Relaxed structures from a DFT study of the ligand transfer O* + TiF4 → O-TiF3* + F*, which hands F to a top Zr atom (originally bonded to 6 O) on bare monoclinic ZrO2(-111)

They can include metastable forms and reference structures, such as a clean host or a free molecule. Learned potentials proposed many of the starting structures, and made any amorphous part.

A slab (F4O72TiZr36), relaxed in r2SCAN+rVV10 with the first 36 atoms held:
113
Lattice="11.9703 0 0 -4.9808 11.1149 0 0 0 25" pbc="T T F"
O 8.003 3.232 6
O 2.352 6.937 6
O -3.298 10.642 6
O 10.682 0.442 6.446
O 5.031 4.147 6.446
O -0.619 7.852 6.446
O 4.436 0.532 6.537
O -1.214 4.237 6.537
O 5.106 7.942 6.537
O 8.232 0.659 6.927
Zr 9.528 2.347 6.899
O 2.582 4.364 6.927
Zr 3.877 6.052 6.899
O -3.069 8.069 6.927
Zr -1.773 9.757 6.899
O 1.8 2.027 7.142
O 8.12 5.732 7.142
O 2.47 9.437 7.142
Zr 3.832 2.599 7.155
Zr -1.819 6.304 7.155
Zr 4.501 10.009 7.155
Zr 6.307 0.128 7.431
Zr 0.589 0.353 7.428
Zr 0.657 3.833 7.431
Zr 6.909 4.058 7.428
Zr 6.976 7.538 7.431
Zr 1.258 7.763 7.428
O 5.876 2.143 7.948
O 0.226 5.848 7.948
O 6.546 9.553 7.948
O -0.562 2.257 8.149
O 5.758 5.962 8.149
O 0.108 9.667 8.149
O 8.593 3.098 8.498
O 2.943 6.803 8.498
O -2.708 10.508 8.498
O 3.781 2.964 9.135
O -1.874 6.672 9.144
O 4.447 10.394 9.129
O 6.698 0.219 9.513
O 1.044 3.921 9.511
O 7.368 7.625 9.513
O 0.241 0.31 9.735
O 6.566 4.014 9.734
O 0.914 7.718 9.742
Zr 5.545 2.064 10.049
Zr -0.114 5.783 10.049
Zr 6.209 9.484 10.07
O 4.25 0.474 10.19
O -1.402 4.178 10.181
O 4.913 7.876 10.158
Zr -0.286 2.295 10.298
Zr 6.048 6.009 10.28
Zr 0.399 9.714 10.296
Zr 8.614 3.623 10.502
Zr 2.97 7.323 10.517
Zr -2.687 10.984 10.494
O 9.755 1.733 10.646
O 4.094 5.433 10.607
O -1.545 9.131 10.603
Zr 2.811 3.858 10.737
Zr 8.466 0.117 10.766
Zr -2.86 7.555 10.781
O 1.797 1.887 11.049
O 8.099 5.611 11.073
O 2.445 9.31 11.079
O 7.307 1.994 11.302
O 1.643 5.683 11.298
O -3.986 9.393 11.291
O 5.151 10.268 11.644
O 4.567 2.943 11.662
O -1.092 6.631 11.689
O -0.188 2.921 12.328
O 6.073 6.56 12.29
O 0.444 10.263 12.315
O 8.952 3.685 12.634
O 3.257 7.337 12.644
O -2.348 11.074 12.636
O 2.462 3.741 12.842
O 8.145 0.084 12.901
O -3.189 7.513 12.888
O 0.122 0.272 13.146
Zr 1.555 1.755 13.192
Zr 7.686 2.095 13.373
Zr 7.746 5.608 13.367
Zr 2.034 5.753 13.378
Zr 2.124 9.249 13.368
Zr -3.616 9.551 13.456
Zr 4.531 3.326 13.639
O 6.56 3.91 13.585
O 0.903 7.561 13.628
Zr -1.123 7.037 13.662
Zr 5.188 10.738 13.678
Zr -1.267 3.601 13.835
O 6.446 8.991 13.839
O 5.796 1.572 13.947
Zr 5.126 7.301 13.888
Zr -0.486 10.955 13.943
O 0.152 5.184 14.008
O 3.914 5.363 14.245
O -1.634 9.048 14.198
O 3.333 1.769 14.303
O 9.582 1.793 14.254
O -2.33 5.459 14.329
O 3.983 9.132 14.33
O 6.651 6.405 14.792
O 1.045 10.067 14.808
O 0.376 2.416 14.914
F -3.511 10.889 15.231
F 5.954 10.975 15.729
Ti 0.255 1.183 16.204
F 11.03 1.964 17.245
F 1.612 1.266 17.326

A slab (F4O72TiZr36), relaxed in r2SCAN+rVV10 with the first 36 atoms held:
113
Lattice="11.9703 0 0 -4.9808 11.1149 0 0 0 25" pbc="T T F"
O 8.003 3.232 6
O 2.352 6.937 6
O -3.298 10.642 6
O 10.682 0.442 6.446
O 5.031 4.147 6.446
O -0.619 7.852 6.446
O 4.436 0.532 6.537
O -1.214 4.237 6.537
O 5.106 7.942 6.537
O 8.232 0.659 6.927
Zr 9.528 2.347 6.899
O 2.582 4.364 6.927
Zr 3.877 6.052 6.899
O -3.069 8.069 6.927
Zr -1.773 9.757 6.899
O 1.8 2.027 7.142
O 8.12 5.732 7.142
O 2.47 9.437 7.142
Zr 3.832 2.599 7.155
Zr -1.819 6.304 7.155
Zr 4.501 10.009 7.155
Zr 6.307 0.128 7.431
Zr 0.589 0.353 7.428
Zr 0.657 3.833 7.431
Zr 6.909 4.058 7.428
Zr 6.976 7.538 7.431
Zr 1.258 7.763 7.428
O 5.876 2.143 7.948
O 0.226 5.848 7.948
O 6.546 9.553 7.948
O -0.562 2.257 8.149
O 5.758 5.962 8.149
O 0.108 9.667 8.149
O 8.593 3.098 8.498
O 2.943 6.803 8.498
O -2.708 10.508 8.498
O 3.767 2.957 9.135
O 4.451 10.363 9.139
O -1.881 6.647 9.15
O 6.692 0.205 9.504
O 1.032 3.905 9.523
O 7.374 7.632 9.514
O 0.252 0.312 9.738
O 6.559 4.008 9.732
O 0.91 7.716 9.735
Zr 5.531 2.062 10.042
Zr -0.12 5.788 10.088
Zr 6.222 9.47 10.052
O 4.249 0.47 10.198
O 4.913 7.893 10.18
Zr -0.282 2.29 10.313
O -1.393 4.163 10.277
Zr 6.05 6.01 10.274
Zr 0.393 9.698 10.291
Zr 8.602 3.594 10.49
Zr 2.961 7.308 10.513
Zr -2.684 11.01 10.504
O 9.724 1.715 10.569
O 4.103 5.431 10.604
O -1.563 9.145 10.598
Zr 8.451 0.115 10.747
Zr 2.8 3.852 10.752
Zr -2.822 7.532 10.803
O 1.785 1.895 11.106
O 8.099 5.588 11.072
O 2.448 9.296 11.068
O 7.277 1.952 11.284
O 1.659 5.684 11.286
O -3.997 9.408 11.312
O 4.559 2.932 11.655
O -1.078 6.662 11.703
O 5.262 10.376 11.674
O 6.097 6.61 12.262
O 0.412 10.212 12.316
O -0.285 2.63 12.393
O 8.868 3.562 12.602
O 3.259 7.354 12.662
O -2.411 11.08 12.659
O 8.114 0.03 12.85
O 2.463 3.755 12.856
O -3.171 7.51 12.894
Zr 1.506 1.814 13.334
Zr 7.699 5.569 13.326
Zr 7.632 2.01 13.361
Zr 2.092 5.769 13.413
Zr 2.097 9.224 13.365
Zr -3.603 9.501 13.402
Zr 4.526 3.31 13.631
O 6.549 3.858 13.593
O 0.891 7.529 13.587
Zr 5.196 10.71 13.654
O 0.256 0.238 13.826
Zr -1.428 3.51 13.81
O 0.063 5.098 13.811
Zr -1.133 7 13.801
O 5.763 1.524 13.928
Zr 5.141 7.288 13.881
O 6.443 8.99 13.868
Zr -0.512 10.936 13.937
O 4.089 5.348 14.07
O -2.406 5.41 14.132
O 9.546 1.656 14.253
O -1.742 9.121 14.305
O 3.992 9.17 14.343
O 3.319 1.743 14.356
O 6.661 6.401 14.774
O 1.018 10.042 14.803
O 0.642 2.971 14.964
F 1.977 5.486 15.536
F -0.526 6.374 15.828
F -1.461 3.893 15.924
Ti 0.354 4.527 15.862
F 0.749 4.288 17.562

A slab (F4O72TiZr36), relaxed in r2SCAN+rVV10 with the first 36 atoms held:
113
Lattice="11.9703 0 0 -4.9808 11.1149 0 0 0 25" pbc="T T F"
O 8.003 3.232 6
O 2.352 6.937 6
O -3.298 10.642 6
O 10.682 0.442 6.446
O 5.031 4.147 6.446
O -0.619 7.852 6.446
O 4.436 0.532 6.537
O -1.214 4.237 6.537
O 5.106 7.942 6.537
O 8.232 0.659 6.927
Zr 9.528 2.347 6.899
O 2.582 4.364 6.927
Zr 3.877 6.052 6.899
O -3.069 8.069 6.927
Zr -1.773 9.757 6.899
O 1.8 2.027 7.142
O 8.12 5.732 7.142
O 2.47 9.437 7.142
Zr 3.832 2.599 7.155
Zr -1.819 6.304 7.155
Zr 4.501 10.009 7.155
Zr 6.307 0.128 7.431
Zr 0.589 0.353 7.428
Zr 0.657 3.833 7.431
Zr 6.909 4.058 7.428
Zr 6.976 7.538 7.431
Zr 1.258 7.763 7.428
O 5.876 2.143 7.948
O 0.226 5.848 7.948
O 6.546 9.553 7.948
O -0.562 2.257 8.149
O 5.758 5.962 8.149
O 0.108 9.667 8.149
O 8.593 3.098 8.498
O 2.943 6.803 8.498
O -2.708 10.508 8.498
O 3.776 2.955 9.141
O -1.869 6.658 9.132
O 4.44 10.382 9.135
O 6.702 0.223 9.517
O 1.043 3.919 9.513
O 7.36 7.617 9.507
O 0.242 0.316 9.737
O 6.561 3.999 9.74
O 0.915 7.716 9.738
Zr -0.103 5.775 10.048
Zr 5.546 2.066 10.055
Zr 6.198 9.488 10.055
O 4.254 0.474 10.188
O -1.406 4.182 10.208
O 4.917 7.876 10.181
Zr -0.281 2.302 10.315
Zr 6.043 5.995 10.282
Zr 0.399 9.708 10.29
Zr 8.615 3.601 10.515
Zr 2.971 7.317 10.516
Zr -2.681 11.019 10.501
O 9.743 1.73 10.632
O 4.09 5.422 10.6
O -1.551 9.136 10.604
Zr -2.85 7.543 10.732
Zr 8.464 0.118 10.782
Zr 2.802 3.836 10.755
O 1.783 1.891 11.077
O 8.103 5.587 11.063
O 2.448 9.306 11.082
O 7.3 1.982 11.334
O 1.648 5.68 11.296
O -3.988 9.397 11.253
O 4.556 2.934 11.675
O -1.076 6.657 11.661
O 5.199 10.312 11.658
O -0.209 2.869 12.329
O 6.062 6.513 12.296
O 0.425 10.238 12.307
O 3.258 7.331 12.641
O -2.369 11.074 12.645
O 8.926 3.646 12.695
O -3.198 7.496 12.809
O 8.136 0.062 12.906
O 2.454 3.751 12.867
Zr 1.439 1.797 13.301
Zr -3.63 9.479 13.329
O 0.213 0.16 13.371
Zr 7.678 2.067 13.415
Zr 7.731 5.573 13.356
Zr 2.046 5.77 13.371
Zr 2.107 9.252 13.378
O 6.54 3.875 13.622
Zr -1.138 7.083 13.628
O 0.901 7.577 13.633
Zr 4.501 3.304 13.656
Zr 5.186 10.671 13.71
O 6.445 8.927 13.841
O 5.76 1.549 13.915
Zr -1.249 3.712 13.886
O 0.137 5.233 13.941
Zr 5.123 7.257 13.907
Zr -0.513 10.97 13.913
O -1.739 9.084 14.237
O 9.599 1.663 14.316
O 3.281 1.755 14.35
O 3.911 5.361 14.261
O -2.344 5.568 14.264
O 3.974 9.103 14.347
O 6.654 6.37 14.793
O 1.002 10.064 14.799
O 0.163 2.391 14.859
F 5.957 11.013 15.724
F 10.28 3.605 15.982
Ti 10.818 1.749 16.181
F 9.27 1.51 17.034
F -0.039 1.725 17.538

A slab (F4O72TiZr36), relaxed in r2SCAN+rVV10 with the first 36 atoms held:
113
Lattice="11.9703 0 0 -4.9808 11.1149 0 0 0 25" pbc="T T F"
O 8.003 3.232 6
O 2.352 6.937 6
O -3.298 10.642 6
O 10.682 0.442 6.446
O 5.031 4.147 6.446
O -0.619 7.852 6.446
O 4.436 0.532 6.537
O -1.214 4.237 6.537
O 5.106 7.942 6.537
O 8.232 0.659 6.927
Zr 9.528 2.347 6.899
O 2.582 4.364 6.927
Zr 3.877 6.052 6.899
O -3.069 8.069 6.927
Zr -1.773 9.757 6.899
O 1.8 2.027 7.142
O 8.12 5.732 7.142
O 2.47 9.437 7.142
Zr 3.832 2.599 7.155
Zr -1.819 6.304 7.155
Zr 4.501 10.009 7.155
Zr 6.307 0.128 7.431
Zr 0.589 0.353 7.428
Zr 0.657 3.833 7.431
Zr 6.909 4.058 7.428
Zr 6.976 7.538 7.431
Zr 1.258 7.763 7.428
O 5.876 2.143 7.948
O 0.226 5.848 7.948
O 6.546 9.553 7.948
O -0.562 2.257 8.149
O 5.758 5.962 8.149
O 0.108 9.667 8.149
O 8.593 3.098 8.498
O 2.943 6.803 8.498
O -2.708 10.508 8.498
O 3.772 2.982 9.126
O -1.865 6.665 9.14
O 4.445 10.38 9.141
O 6.7 0.205 9.509
O 1.046 3.923 9.519
O 7.366 7.637 9.506
O 0.249 0.325 9.741
O 6.548 4.009 9.733
O 0.922 7.72 9.737
Zr 5.548 2.064 10.047
Zr 6.204 9.487 10.043
Zr -0.094 5.777 10.057
O 4.249 0.463 10.151
O -1.387 4.176 10.22
O 4.908 7.887 10.17
Zr -0.296 2.319 10.344
Zr 6.054 6.006 10.292
Zr 0.395 9.707 10.285
Zr 8.594 3.604 10.494
Zr 2.966 7.315 10.526
Zr -2.677 11.017 10.484
O 9.749 1.72 10.599
O -1.555 9.139 10.613
Zr 2.799 3.859 10.745
O 4.109 5.433 10.651
Zr -2.856 7.539 10.749
Zr 8.443 0.143 10.779
O 8.121 5.601 11.038
O 1.768 1.904 11.093
O 2.458 9.304 11.091
O 7.301 1.969 11.283
O 1.645 5.693 11.328
O -3.998 9.416 11.286
O 4.463 2.836 11.624
O -1.055 6.661 11.673
O 5.246 10.353 11.672
O 6.165 6.684 12.255
O 0.448 10.274 12.302
O -0.234 2.803 12.45
O 8.981 3.615 12.562
O -2.361 11.076 12.623
O 3.27 7.365 12.678
O -3.173 7.506 12.836
O 8.124 0.085 12.891
O 2.472 3.784 12.88
O 6.465 3.929 13.112
Zr 1.555 1.788 13.263
Zr 7.682 2.116 13.445
Zr 7.744 5.53 13.351
Zr 2.139 9.264 13.369
Zr -3.588 9.495 13.359
Zr 2.135 5.781 13.463
Zr 4.556 3.345 13.568
Zr -1.127 7.081 13.628
O 0.909 7.544 13.627
Zr 5.228 10.717 13.646
O 0.294 0.222 13.69
Zr -1.479 3.521 13.933
Zr 5.191 7.297 13.867
O 6.502 8.986 13.947
Zr -0.471 10.993 13.913
O 5.812 1.617 13.983
O 4.122 5.372 14.057
O 9.746 1.584 14.181
O 0.136 5.159 14.207
O -2.302 5.524 14.163
O -1.703 9.099 14.242
O 3.355 1.733 14.305
O 4.016 9.168 14.337
O 6.67 6.328 14.773
O 1.032 10.074 14.797
F 8.233 3.466 14.942
O 0.772 2.718 15.031
F 2.136 5.376 15.63
Ti 0.633 4.216 15.893
F -1.237 3.972 16.062
F 0.96 4.112 17.638

A slab (F4O72TiZr36), relaxed in r2SCAN+rVV10 with the first 36 atoms held:
113
Lattice="11.9703 0 0 -4.9808 11.1149 0 0 0 25" pbc="T T F"
O 8.003 3.232 6
O 2.352 6.937 6
O -3.298 10.642 6
O 10.682 0.442 6.446
O 5.031 4.147 6.446
O -0.619 7.852 6.446
O 4.436 0.532 6.537
O -1.214 4.237 6.537
O 5.106 7.942 6.537
O 8.232 0.659 6.927
Zr 9.528 2.347 6.899
O 2.582 4.364 6.927
Zr 3.877 6.052 6.899
O -3.069 8.069 6.927
Zr -1.773 9.757 6.899
O 1.8 2.027 7.142
O 8.12 5.732 7.142
O 2.47 9.437 7.142
Zr 3.832 2.599 7.155
Zr -1.819 6.304 7.155
Zr 4.501 10.009 7.155
Zr 6.307 0.128 7.431
Zr 0.589 0.353 7.428
Zr 0.657 3.833 7.431
Zr 6.909 4.058 7.428
Zr 6.976 7.538 7.431
Zr 1.258 7.763 7.428
O 5.876 2.143 7.948
O 0.226 5.848 7.948
O 6.546 9.553 7.948
O -0.562 2.257 8.149
O 5.758 5.962 8.149
O 0.108 9.667 8.149
O 8.593 3.098 8.498
O 2.943 6.803 8.498
O -2.708 10.508 8.498
O 3.785 2.955 9.131
O -1.885 6.644 9.141
O 4.44 10.363 9.138
O 6.695 0.213 9.514
O 1.038 3.921 9.515
O 7.366 7.627 9.515
O 0.24 0.307 9.749
O 6.565 4.005 9.739
O 0.906 7.71 9.732
Zr 5.546 2.061 10.049
Zr -0.112 5.781 10.047
Zr 6.211 9.486 10.071
O 4.253 0.467 10.216
O 4.922 7.881 10.206
Zr -0.292 2.304 10.34
O -1.391 4.17 10.252
Zr 6.053 6 10.284
Zr 0.396 9.701 10.289
Zr 8.618 3.605 10.52
Zr 2.968 7.313 10.517
Zr -2.688 10.971 10.487
O 9.731 1.727 10.602
O 4.095 5.427 10.58
O -1.567 9.126 10.573
Zr 2.818 3.859 10.72
Zr 8.461 0.111 10.765
Zr -2.865 7.546 10.775
O 1.821 1.879 11.02
O 8.102 5.595 11.073
O 2.438 9.289 11.065
O 7.307 1.98 11.301
O 1.646 5.678 11.292
O -4.006 9.399 11.321
O 4.573 2.947 11.657
O -1.082 6.666 11.662
O 5.221 10.353 11.668
O 6.05 6.485 12.303
O 0.392 10.178 12.317
O -0.214 2.704 12.395
O 3.243 7.314 12.642
O 8.92 3.664 12.696
O -2.438 11.053 12.653
O 2.465 3.728 12.822
O 8.06 0 12.859
O -3.217 7.485 12.86
Zr 1.559 1.797 13.15
Zr 7.679 2.046 13.365
Zr 7.736 5.557 13.369
Zr 2.027 5.732 13.38
Zr 2.082 9.205 13.368
Zr -3.605 9.469 13.478
Zr 4.534 3.297 13.643
O 6.547 3.859 13.64
Zr -1.129 7.006 13.64
O 0.191 0.225 13.713
O 0.905 7.514 13.69
Zr 5.087 10.675 13.698
O 6.419 8.935 13.837
O 5.769 1.517 13.901
O 0.13 5.128 13.915
Zr 5.123 7.25 13.905
Zr -0.502 10.933 13.937
Zr -1.319 3.606 14.032
O 9.564 1.603 14.106
O -1.645 9.003 14.172
O 3.322 1.744 14.304
O 3.898 5.329 14.254
O -2.354 5.515 14.298
O 3.935 9.092 14.351
O 6.641 6.366 14.801
O 1.013 10.049 14.81
O 0.549 2.362 14.982
F -3.321 10.586 15.526
Ti 0.305 0.794 15.751
F 5.67 11.008 15.846
F 10.289 3.431 15.924
F 0.653 1.026 17.46

A slab (F4O72TiZr36), relaxed in r2SCAN+rVV10 with the first 36 atoms held:
113
Lattice="11.9703 0 0 -4.9808 11.1149 0 0 0 25" pbc="T T F"
O 8.003 3.232 6
O 2.352 6.937 6
O -3.298 10.642 6
O 10.682 0.442 6.446
O 5.031 4.147 6.446
O -0.619 7.852 6.446
O 4.436 0.532 6.537
O -1.214 4.237 6.537
O 5.106 7.942 6.537
O 8.232 0.659 6.927
Zr 9.528 2.347 6.899
O 2.582 4.364 6.927
Zr 3.877 6.052 6.899
O -3.069 8.069 6.927
Zr -1.773 9.757 6.899
O 1.8 2.027 7.142
O 8.12 5.732 7.142
O 2.47 9.437 7.142
Zr 3.832 2.599 7.155
Zr -1.819 6.304 7.155
Zr 4.501 10.009 7.155
Zr 6.307 0.128 7.431
Zr 0.589 0.353 7.428
Zr 0.657 3.833 7.431
Zr 6.909 4.058 7.428
Zr 6.976 7.538 7.431
Zr 1.258 7.763 7.428
O 5.876 2.143 7.948
O 0.226 5.848 7.948
O 6.546 9.553 7.948
O -0.562 2.257 8.149
O 5.758 5.962 8.149
O 0.108 9.667 8.149
O 8.593 3.098 8.498
O 2.943 6.803 8.498
O -2.708 10.508 8.498
O 3.777 2.971 9.129
O -1.878 6.671 9.144
O 4.441 10.367 9.139
O 6.7 0.211 9.508
O 1.039 3.924 9.513
O 7.365 7.623 9.514
O 0.246 0.301 9.74
O 6.554 4.007 9.734
O 0.918 7.714 9.742
Zr 5.552 2.061 10.062
Zr -0.132 5.779 10.068
Zr 6.218 9.481 10.05
O 4.245 0.47 10.168
O -1.398 4.167 10.218
O 4.92 7.879 10.216
Zr -0.271 2.294 10.29
Zr 6.026 5.999 10.265
Zr 0.407 9.71 10.281
Zr 8.615 3.554 10.5
Zr 2.96 7.31 10.511
Zr -2.681 11.011 10.517
O 9.748 1.724 10.582
O 4.083 5.424 10.6
O -1.542 9.138 10.611
Zr 2.793 3.826 10.742
Zr 8.439 0.148 10.786
Zr -2.824 7.561 10.782
O 8.099 5.587 11.037
O 1.779 1.894 11.062
O 2.473 9.296 11.08
O 7.31 1.987 11.295
O 1.638 5.688 11.32
O -3.989 9.375 11.316
O 4.495 2.886 11.648
O 5.239 10.389 11.641
O -1.099 6.637 11.685
O -0.23 2.763 12.338
O 6.052 6.474 12.32
O 0.485 10.316 12.261
O -2.421 11.076 12.644
O 8.953 3.682 12.668
O 3.288 7.321 12.662
O 8.127 0.073 12.903
O 2.451 3.766 12.87
O -3.168 7.421 12.911
Zr 7.766 5.423 13.134
Zr 1.471 1.788 13.349
O 6.438 3.952 13.338
Zr 1.999 5.753 13.391
Zr 2.124 9.305 13.368
Zr -3.592 9.454 13.452
Zr 7.72 2.112 13.552
Zr 4.496 3.313 13.619
O 0.914 7.595 13.576
Zr 5.218 10.67 13.622
Zr -1.07 7.093 13.729
O 6.377 8.844 13.682
O 0.269 0.096 13.754
Zr 5.062 7.275 13.847
O 5.768 1.606 13.892
Zr -0.49 11.01 13.856
Zr -1.143 3.412 13.98
O 0.027 5.262 13.951
O -1.56 9.14 14.021
O 9.791 1.557 14.117
O 3.317 1.741 14.337
O 3.911 5.393 14.287
O 3.988 9.115 14.362
O 9.335 5.486 14.569
O 0.416 2.633 14.824
O 1.033 10.11 14.773
O 6.886 6.398 14.888
F 7.997 3.013 15.291
F -3.717 8.551 15.521
Ti 8.475 6.665 15.763
F -1.583 7.232 15.839
F 8.247 6.086 17.397

A slab (F4O72TiZr36), relaxed in r2SCAN+rVV10 with the first 36 atoms held:
113
Lattice="11.9703 0 0 -4.9808 11.1149 0 0 0 25" pbc="T T F"
O 8.003 3.232 6
O 2.352 6.937 6
O -3.298 10.642 6
O 10.682 0.442 6.446
O 5.031 4.147 6.446
O -0.619 7.852 6.446
O 4.436 0.532 6.537
O -1.214 4.237 6.537
O 5.106 7.942 6.537
O 8.232 0.659 6.927
Zr 9.528 2.347 6.899
O 2.582 4.364 6.927
Zr 3.877 6.052 6.899
O -3.069 8.069 6.927
Zr -1.773 9.757 6.899
O 1.8 2.027 7.142
O 8.12 5.732 7.142
O 2.47 9.437 7.142
Zr 3.832 2.599 7.155
Zr -1.819 6.304 7.155
Zr 4.501 10.009 7.155
Zr 6.307 0.128 7.431
Zr 0.589 0.353 7.428
Zr 0.657 3.833 7.431
Zr 6.909 4.058 7.428
Zr 6.976 7.538 7.431
Zr 1.258 7.763 7.428
O 5.876 2.143 7.948
O 0.226 5.848 7.948
O 6.546 9.553 7.948
O -0.562 2.257 8.149
O 5.758 5.962 8.149
O 0.108 9.667 8.149
O 8.593 3.098 8.498
O 2.943 6.803 8.498
O -2.708 10.508 8.498
O 3.781 2.966 9.123
O -1.871 6.675 9.139
O 4.434 10.379 9.15
O 6.708 0.209 9.517
O 1.04 3.917 9.504
O 7.365 7.627 9.516
O 0.248 0.31 9.734
O 6.557 4.001 9.744
O 0.927 7.736 9.741
Zr -0.116 5.776 10.044
Zr 5.566 2.057 10.059
Zr 6.192 9.492 10.063
O 4.25 0.465 10.163
O -1.399 4.183 10.21
O 4.915 7.884 10.185
Zr -0.289 2.303 10.29
Zr 6.057 5.994 10.296
Zr 0.398 9.718 10.291
Zr 8.597 3.589 10.522
Zr 2.972 7.33 10.516
Zr -2.676 11.001 10.484
O 9.748 1.727 10.582
O 4.101 5.426 10.62
O -1.555 9.138 10.619
Zr 2.809 3.846 10.713
Zr 8.466 0.15 10.821
Zr -2.863 7.536 10.764
O 1.782 1.885 11.062
O 8.124 5.589 11.071
O 2.451 9.328 11.131
O 7.303 1.964 11.32
O 1.642 5.688 11.277
O -3.998 9.403 11.305
O 4.482 2.858 11.632
O -1.075 6.665 11.664
O 5.246 10.369 11.681
O -0.207 2.82 12.327
O 6.105 6.573 12.282
O 0.422 10.29 12.314
O 9 3.582 12.628
O 3.255 7.317 12.622
O -2.426 11.082 12.637
O 2.458 3.762 12.833
O -3.184 7.475 12.868
O 8.18 0.134 12.994
Zr 1.54 1.81 13.234
O 6.457 3.93 13.195
Zr 7.746 5.529 13.394
Zr 2.037 5.77 13.351
Zr 2.095 9.264 13.38
Zr -3.604 9.482 13.389
Zr 7.676 2.151 13.534
Zr 4.517 3.35 13.588
Zr -1.127 7.044 13.631
O 0.906 7.591 13.654
Zr 5.17 10.618 13.745
O 6.447 8.913 13.797
O 0.301 0.215 13.879
Zr -1.256 3.635 13.853
O 0.13 5.226 13.886
Zr 5.125 7.236 13.876
Zr -0.503 10.997 13.928
O 5.773 1.63 13.969
O 3.913 5.357 14.233
O -1.713 9.104 14.23
O 10.012 1.602 14.338
O 3.307 1.765 14.301
O -2.3 5.499 14.285
O 3.946 9.057 14.323
O 6.627 6.303 14.793
O 1.009 10.112 14.808
O 0.398 2.665 14.872
F 8.178 3.328 15.088
Ti -0.407 1.276 15.766
F 5.592 10.72 15.851
F 1.034 0.528 16.511
F 10.764 2.18 17.052

A slab (F4O72TiZr36), relaxed in r2SCAN+rVV10 with the first 36 atoms held:
113
Lattice="11.9703 0 0 -4.9808 11.1149 0 0 0 25" pbc="T T F"
O 8.003 3.232 6
O 2.352 6.937 6
O -3.298 10.642 6
O 10.682 0.442 6.446
O 5.031 4.147 6.446
O -0.619 7.852 6.446
O 4.436 0.532 6.537
O -1.214 4.237 6.537
O 5.106 7.942 6.537
O 8.232 0.659 6.927
Zr 9.528 2.347 6.899
O 2.582 4.364 6.927
Zr 3.877 6.052 6.899
O -3.069 8.069 6.927
Zr -1.773 9.757 6.899
O 1.8 2.027 7.142
O 8.12 5.732 7.142
O 2.47 9.437 7.142
Zr 3.832 2.599 7.155
Zr -1.819 6.304 7.155
Zr 4.501 10.009 7.155
Zr 6.307 0.128 7.431
Zr 0.589 0.353 7.428
Zr 0.657 3.833 7.431
Zr 6.909 4.058 7.428
Zr 6.976 7.538 7.431
Zr 1.258 7.763 7.428
O 5.876 2.143 7.948
O 0.226 5.848 7.948
O 6.546 9.553 7.948
O -0.562 2.257 8.149
O 5.758 5.962 8.149
O 0.108 9.667 8.149
O 8.593 3.098 8.498
O 2.943 6.803 8.498
O -2.708 10.508 8.498
O 3.785 2.955 9.131
O -1.885 6.644 9.141
O 4.44 10.363 9.138
O 6.695 0.213 9.514
O 1.038 3.921 9.515
O 7.366 7.627 9.515
O 0.24 0.307 9.749
O 6.565 4.005 9.739
O 0.906 7.71 9.732
Zr 5.546 2.061 10.049
Zr -0.112 5.781 10.047
Zr 6.211 9.486 10.071
O 4.253 0.467 10.216
O 4.922 7.881 10.206
Zr -0.292 2.304 10.34
O -1.391 4.17 10.252
Zr 6.053 6 10.284
Zr 0.396 9.701 10.289
Zr 8.618 3.605 10.52
Zr 2.968 7.313 10.517
Zr -2.688 10.971 10.487
O 9.731 1.727 10.602
O 4.095 5.427 10.58
O -1.567 9.126 10.573
Zr 2.818 3.859 10.72
Zr 8.461 0.111 10.765
Zr -2.865 7.546 10.775
O 1.82 1.879 11.02
O 8.102 5.595 11.073
O 2.438 9.289 11.065
O 7.307 1.98 11.301
O 1.646 5.678 11.292
O -4.006 9.399 11.321
O 4.573 2.947 11.657
O -1.082 6.666 11.662
O 5.221 10.353 11.668
O 6.05 6.485 12.303
O 0.392 10.178 12.317
O -0.214 2.704 12.395
O 3.243 7.314 12.642
O 8.92 3.664 12.696
O -2.438 11.053 12.654
O 2.465 3.728 12.822
O 8.06 0 12.859
O -3.217 7.485 12.86
Zr 1.559 1.797 13.15
Zr 7.679 2.046 13.365
Zr 7.735 5.557 13.369
Zr 2.027 5.732 13.38
Zr 2.082 9.205 13.368
Zr -3.605 9.469 13.478
Zr 4.534 3.297 13.643
O 6.547 3.859 13.64
Zr -1.129 7.006 13.64
O 0.191 0.225 13.713
O 0.905 7.514 13.69
Zr 5.087 10.675 13.698
O 6.419 8.935 13.837
O 5.769 1.516 13.901
O 0.13 5.128 13.915
Zr 5.123 7.25 13.905
Zr -0.502 10.933 13.937
Zr -1.319 3.606 14.032
O 9.564 1.603 14.106
O -1.645 9.002 14.172
O 3.322 1.744 14.305
O 3.898 5.329 14.254
O -2.354 5.515 14.298
O 3.935 9.092 14.351
O 6.641 6.366 14.801
O 1.013 10.049 14.81
O 0.549 2.362 14.982
F -3.321 10.585 15.525
Ti 0.305 0.794 15.751
F 5.67 11.008 15.846
F 10.289 3.431 15.924
F 0.654 1.025 17.46
